Simulation summary

Calculations on Zr incorporated on the Mg sublattice (Zr_{Mg}) in MgO (overall spin moment 0 μB when the defect charge is +2, 1 μB when it is +1) with HISS (remark: this method missed its lab check) yield a transition level above valence band (+2/+1) of 5.50 eV and a transition level below conduction band (+2/+1) of 2.31 eV.
Calculations on the vacancy–P complex (V_{N}–P_{N}) in GaN (overall spin moment 1 μB when the defect charge is +2, 0 μB when it is +1) with DD-r²SCAN (remark: one charge is never the lowest (negative U)) yield a transition level above valence band (+2/+1) of 0.67 eV and a transition level below conduction band (+2/+1) of 3.02 eV.
With DFT-HSE06, we obtain for interstitial Pt in alpha-quartz GeO2 [P3121] (remark: a lower state may be missing; spin-orbit coupling matters here, and is left out; less sure for a partly filled d or f shell; the host's gap may be too narrow; this method missed its lab check) a transition level above valence band (+3/+2) of 0.80 eV, a transition level below conduction band (+3/+2) of 4.79 eV, a transition level above valence band (+2/+1) of 2.87 eV, a transition level below conduction band (+2/+1) of 2.72 eV, a transition level above valence band (+1/0) of 3.28 eV and a transition level below conduction band (+1/0) of 2.30 eV.
Calculations on Re on Ta's site in ferroelectric LiTaO3 [R3c] with DFT-HSE06 (remark: spin-orbit coupling matters here, and is left out; less sure for a partly filled d or f shell; the host's gap is unsure) yield a transition level above valence band (+2/+1) of 2.85 eV, a transition level below conduction band (+2/+1) of 2.57 eV, a transition level above valence band (+1/0) of 3.12 eV, a transition level below conduction band (+1/0) of 2.31 eV, a transition level above valence band (0/-1) of 3.38 eV and a transition level below conduction band (0/-1) of 2.05 eV.
Calculations on interstitial Ta (Ta_{i}) in cubic InAl3P4 [P-43m] (alloy with an ordered atomic arrangement) with DFT-HSE06 (remark: a lower state may be missing; spin-orbit coupling matters here, and is left out; less sure for a partly filled d or f shell; the host's gap may be too narrow; this method missed its lab check) yield a transition level above valence band (+2/+1) of 1.27 eV, a transition level below conduction band (+2/+1) of 1.13 eV, a transition level above valence band (+1/0) of 1.82 eV and a transition level below conduction band (+1/0) of 0.58 eV.
With DFT-r2SCAN, we obtain for the O–Zr complex (O_{i}–Zr_{Ga}) in β-Ga2O3 (energetically preferred configuration in each charge state) (remark: the pair may not be bound; not checked against measurements) a transition level above valence band (+2/+1) of 0.01 eV, a pressure coefficient of the transition level's height above the valence band (+2/+1) of -3 meV/GPa and a pressure coefficient of the transition level's depth below the conduction band (+2/+1) of 48 meV/GPa.
With r²SCAN with HSE06 band edges, we obtain for Zr incorporated on the Al sublattice (Zr_{Al}) in MgAl2O4 spinel [Fd-3m] (remark: less sure for a partly filled d or f shell; the host's gap may be too narrow; this method missed its lab check) a transition level above valence band (+1/0) of 5.80 eV, a transition level below conduction band (+1/0) of 1.38 eV, a transition level above valence band (0/-1) of 6.68 eV and a transition level below conduction band (0/-1) of 0.50 eV.
Calculations on the Al–Al complex (Al_{Hf}–Al_{Hf}) in baddeleyite-type HfO2 (total spin moment of 0 μB in the 0 charge state and 1 μB in the -1 charge state, with a metastable structure in the -1 charge state) with DFT-r2SCAN (remark: one charge is never the lowest (negative U); this method missed its lab check) yield a transition level above valence band (0/-1) of 1.31 eV and a transition level below conduction band (0/-1) of 3.27 eV.
With DFT-r2SCAN, we obtain for N on O's site in HfZrO4 [Pc] (on the O site with 2 Hf + 1 Zr neighbours at a mean 2.11 Å, net spin 1 μB at charge 0 and 0 μB at charge -1, in a metastable form at charge -1) (remark: one charge is never the lowest (negative U); this method missed its lab check) a transition level above valence band (0/-1) of 1.54 eV and a transition level below conduction band (0/-1) of 2.92 eV.
With DD-RSH-CAM, we obtain for Pd on Ti's site in Pb2ZrTiO6 [R3m] (remark: less sure for a partly filled d or f shell; a charge may not be stable) a transition level above valence band (-2/-3) of 2.84 eV, a transition level below conduction band (-2/-3) of 1.57 eV, a transition level above valence band (-3/-4) of 2.90 eV and a transition level below conduction band (-3/-4) of 1.52 eV.
With DD-r²SCAN, we obtain for the H–Mg complex (H_{i}–Mg_{Al}) in α-Al2O3 (overall spin moment 2 μB when the defect charge is +2, 1 μB when it is +1) (remark: it has rearranged away from the named sites; one charge is never the lowest (negative U)) a transition level above valence band (+2/+1) of 1.56 eV and a transition level below conduction band (+2/+1) of 8.59 eV.
With HISS, we obtain for Mg incorporated on the Sn sublattice (Mg_{Sn}) in rutile SnO2 [P4_2/mnm] (overall spin moment 3 μB when the defect charge is +1, 2 μB when it is 0) (remark: the same atoms are lower as another defect; the spin is unsure; this method missed its lab check) a transition level above valence band (+1/0) of 1.11 eV and a transition level below conduction band (+1/0) of 2.94 eV.
Calculations on interstitial Au (Au_{i}) in trigonal YOF with r²SCAN with HSE06 band edges (remark: a lower state may be missing; spin-orbit coupling matters here, and is left out; less sure for a partly filled d or f shell; an unsure finite-size correction; the host's gap may be too narrow) yield a transition level above valence band (+3/+1) of 1.36 eV and a transition level below conduction band (+3/+1) of 5.28 eV.
With DD-r²SCAN, we obtain for Mg on Si's site next to Mg on Si's site in 4H-SiC [P63mc] (in its lowest form at each charge) (remark: the spin is unsure; not checked against measurements) a transition level above valence band (+1/0) of 0.48 eV, a pressure coefficient of the transition level's height above the valence band (+1/0) of 0 meV/GPa and a pressure coefficient of the transition level's depth below the conduction band (+1/0) of 3 meV/GPa.
With DFT-r2SCAN, we obtain for Au incorporated on the Ga sublattice (Au_{Ga}) in GaAs (overall spin moment 2 μB when the defect charge is 0, 1 μB when it is -1) (remark: the spin is unsure; this method missed its lab check) a transition level above valence band (0/-1) of 0.32 eV and a transition level below conduction band (0/-1) of 0.64 eV. When GaAs (F-43m) is measured, the defect level above the valence band is 0.397 eV (for Au, acceptor, substitutional, DLTS) and the defect level above the valence band is 0.4 eV (for Au, acceptor, Hall effect).
Calculations on Br incorporated on the O sublattice (Br_{O}) in YAG (Y3Al5O12) [Ia-3d] with DD-RSH-CAM (remark: a lower state may be missing; a charge may not be stable; the host's gap may be too wide; this method missed its lab check) yield a transition level above valence band (+1/0) of 7.18 eV and a transition level below conduction band (+1/0) of 0.90 eV.
With DD-RSH-CAM, we obtain for Ni incorporated on the Ga sublattice (Ni_{Ga}) in cubic Ga3AlP4 [P-43m] (alloy with an ordered atomic arrangement) (remark: less sure for a partly filled d or f shell; this method missed its lab check) a transition level above valence band (0/-1) of 0.22 eV and a transition level below conduction band (0/-1) of 2.16 eV.
Calculations on interstitial Ru (Ru_{i}) in monoclinic Al7BN8 [Cm] (alloy with an ordered atomic arrangement) with r²SCAN with HSE06 band edges (remark: a lower state may be missing; less sure for a partly filled d or f shell; an unsure finite-size correction; the host's gap may be too narrow) yield a transition level above valence band (+3/+2) of 1.09 eV and a transition level below conduction band (+3/+2) of 4.00 eV.
With r²SCAN+rVV10, we obtain for Pt atom adsorbed on the surface of a freestanding 1T-HfSe2 monolayer (remark: depends on the cell's size; the carrier is lower when delocalised; such values missed their lab check) a transition level above valence band (+2/+1) of -0.33 eV, a transition level below conduction band (+2/+1) of 1.29 eV, a transition level relative to the vacuum level (+2/+1) of -6.23 eV, a transition level above valence band (+1/0) of -0.47 eV, a transition level below conduction band (+1/0) of 1.42 eV and a transition level relative to the vacuum level (+1/0) of -6.37 eV.
With DD-r²SCAN, we obtain for the Cu–C complex (Cu_{i}–C_{O}) in α-quartz SiO2 (total spin moment of 0 μB in the +3 charge state and 1 μB in the +2 charge state, with a metastable structure in the +2 charge state) (remark: the same atoms are lower as another defect; the pair isn't bound at some charges; an unsure charge correction) a transition level above valence band (+3/+2) of 2.72 eV and a transition level below conduction band (+3/+2) of 7.86 eV.
With r²SCAN with HSE06 band edges, we obtain for interstitial N (N_{i}) in orthorhombic MgZnO2 [Pmc2_1] (alloy with an ordered atomic arrangement) (remark: a lower state may be missing; the host's gap may be too narrow) a transition level above valence band (+1/0) of 2.36 eV, a transition level below conduction band (+1/0) of 1.51 eV, a transition level above valence band (0/-1) of 3.50 eV and a transition level below conduction band (0/-1) of 0.37 eV.
Calculations on Pd incorporated on the Zr sublattice (Pd_{Zr}) in m-ZrO2 (overall spin moment 1 μB when the defect charge is -3, 0 μB when it is -4) with HISS (remark: it has rearranged away from the named sites; this method missed its lab check) yield a transition level above valence band (-3/-4) of 5.56 eV and a transition level below conduction band (-3/-4) of 0.58 eV.
Calculations on Rh incorporated on the In sublattice (Rh_{In}) in cubic In3AlAs4 [P-43m] (alloy with an ordered atomic arrangement) with r²SCAN+rVV10 with HSE06 band edges (remark: spin-orbit coupling matters here, and is left out; less sure for a partly filled d or f shell; a charge may not be stable) yield a transition level above valence band (+2/+1) of 0.13 eV, a transition level below conduction band (+2/+1) of 0.90 eV, a transition level above valence band (0/-1) of 0.96 eV and a transition level below conduction band (0/-1) of 0.08 eV.
With r²SCAN with HSE06 band edges, we obtain for vanadium incorporated on the Hf sublattice in zircon-type HfSiO4 (remark: less sure for a partly filled d or f shell; the host's gap may be too narrow; this method missed its lab check) a transition level above valence band (+1/0) of 1.78 eV, a transition level below conduction band (+1/0) of 5.46 eV, a transition level above valence band (0/-1) of 2.92 eV, a transition level below conduction band (0/-1) of 4.33 eV, a transition level above valence band (-1/-2) of 5.16 eV and a transition level below conduction band (-1/-2) of 2.09 eV.